Computed values

Q: What does HSE06 give for Li4PtRhO6 in C2, no. 5?
A: The calculated direct band gap is 1.65 eV.

Q: What does r2SCAN shifted to the HSE06 gap give for Li4SnO4 in Cmcm, no. 63?
A: The direct absorption onset at α = 1 μm⁻¹ is 4.52 eV, the calculated E_onset − Eg is 0.02 eV, the direct absorption onset at α = 10 μm⁻¹ is 4.91 eV, the coefficient of direct absorption for 589 nm light is 0.00 per μm and the η_max of an ideal 0.5 μm thick solar cell (direct transitions only) is 0.0 %.

Q: What does r2SCAN give for Sr3Pt2Ge2 in Immm, no. 71?
A: The ΔEf is -0.82 eV/atom.

Task: estimate the r2SCAN + SOC result for MgIn2Se4 (magnesium indium selenide) in R-3m, no. 166.
Answer: spin-splitting energy ΔE (VB) 0.00 meV, valence-band linear Rashba/Dresselhaus spin-splitting coefficient 0.00 eV Å, conduction-band spin splitting 0.00 meV and linear spin-splitting coefficient of the conduction band 0.00 eV Å

Task: estimate the r2SCAN+rVV10 result for Sr2ZnAs2 in P-6m2.
Answer: closest Zn–As contact distance 2.50 Å and closest Sr–As contact distance 3.04 Å

Task: estimate the r2SCAN result for Zr2Pd2Ag in P4/mbm.
Answer: abs(CQ) for Pd 151 MHz, highest ν_NQR(Pd) 44.6 MHz, electric field gradient Vzz at Ag 9.54 ×10²¹ V/m² and EFG asymmetry (Ag) 0.00

Q: What does r2SCAN+U give for Ba2AgPuO6 in C2/m, no. 12?
A: The net magnetization is 0.00 μB/atom.

Task: estimate the r2SCAN result for BaZr2S4 in Cmcm, no. 63.
Answer: resistivity–mean free path product along the worst axis 122 ×10⁻¹⁶ Ω m²

Task: estimate the r2SCAN+rVV10 result for AcIBr2 in Cmcm, no. 63.
Answer: 6d orbital population per Ac atom (occupied states) 1.7, 5f orbital population per Ac atom (occupied states) 0.4, centroid of the occupied Ac 5f PDOS (E_VBM = 0) -2.04 eV, 5p orbital population per I atom (occupied states) 5.3, centroid of the occupied I 5p PDOS (E_VBM = 0) -1.17 eV and 4p orbital population per Br atom (occupied states) 5.3

Q: What does r2SCAN give for ZrPd5Al in P4/mmm, no. 123?
A: The elastic stiffness C11 is 236 GPa, the elastic stiffness C12 is 131 GPa, the elastic stiffness C13 is 130 GPa, the elastic stiffness C33 is 235 GPa, the elastic stiffness C44 is 77.3 GPa and the elastic stiffness C66 is 89.3 GPa.

Q: What does r2SCAN give for La2Ni4CuB4 in C2/m, no. 12?
A: The ⟨ε2^inter⟩ (800–2500 nm) is 25.

Task: estimate the r2SCAN result for Sr3P2O2S6 in P-3m1, no. 164.
Answer: elastic stiffness C11 49.3 GPa, elastic stiffness C12 30.0 GPa, elastic stiffness C13 25.7 GPa, elastic stiffness C33 111 GPa, elastic stiffness C44 12.5 GPa and elastic stiffness C14 -3.8 GPa

Q: What does r2SCAN give for Y2MgNi9 in R3m, no. 160?
A: The shear modulus G is 65.6 GPa, the Young's modulus E is 171 GPa, the Poisson's ratio (μ) is 0.31, the volumetric mass density is 7.44 g/cm^3, the hydrostatic bulk modulus is 147 GPa and the universal anisotropy is 0.26.

Task: estimate the r2SCAN result for K3MnRh3S8 in R-3m, no. 166.
Answer: ΔEf -0.94 eV/atom

Q: What does r2SCAN give for CaIrAs in Cmcm, no. 63?
A: The real part of the relative permittivity at 633 nm is -5.6 and the optical dielectric constant (imaginary part, 633 nm) is 21.

Task: estimate the r2SCAN result for Ba2PbB6O12 in R-3c.
Answer: mean Bader charge on barium atoms 1.69 e, mean Bader charge on lead atoms 1.50 e, mean Bader charge on boron atoms 2.41 e and mean Bader charge on oxygen atoms -1.61 e